| compound | space group | case | functional | static dielectric constant ε_0 |
|---|---|---|---|---|
| Pb2HfZrO6 | R3, no. 146 | - | PBEsol | 18.0 |
| zinc-blende boron monoarsenide | - | at 12 GPa | r²SCAN+D4 | 9.2 |
| Ba3HfTiSnO9 | P3m1, no. 156 | - | r²SCAN | 38.3 |
| LuIn3O4F4 | P1, no. 1 | - | PBEsol | 12.6 |